First-principles data

Rh4Hg2B3 (Pmm2); r2SCAN+rVV10; density ρ: 12.01 g/cm3; crystal binding energy relative to isolated atoms: 5.10 eV/atom; total density of states (TDOS) at EF: 0.287 per eV per atom
Ca2ZnTeO6 (P21/c); r²SCAN; formation enthalpy: -2.2 eV/atom
Sn impurity in Al38Ga10N48; HSE (32% exact exchange); ΔE vs. unstrained binaries: 7 meV per cation
AlCuSiTe4 (I-4, tetragonal), gap: HSE06, wavelength: 589, thickness: 500; r2SCAN+rVV10 with independent particles and HSE06's gap, where absorption reaches 1 per μm (remark: by direct transitions alone, 0.38 eV above the indirect gap); photon energy at which the absorption coefficient reaches 1 μm⁻¹: 1.48 eV